{"compound": "BaCaSb₄", "space_group": "Pm", "system": "(001) biaxial strain, ε_∥ = +1.6%, ε_⊥ = 0", "method": "DFT-r2SCAN", "remark": "doubtful", "DOS within ~0.2 eV of E_F [states/eV per atom]": 0.144}
{"compound": "In₅Ga₃Te₈", "space_group": "C2", "system": "+0.8% (100) biaxial strain", "method": "DFT-PBEsol", "atomic volume [Å3/atom]": 29.7}